First-principles data

formula, symmetry, theory, states at the Fermi level per eV per atom of its element (La 5d), states at the Fermi level per eV per atom of its element (La 4f), states at the Fermi level per eV per atom of its element (Ru 4d), states at the Fermi level per eV per atom of its element (Te 5s), states at the Fermi level per eV per atom of its element (Te 5p)
tetragonal lanthanum ruthenium telluride (La5RuTe4), #87, r2SCAN+rVV10, 1.20, 0.15, 0.41, 0.005, 0.096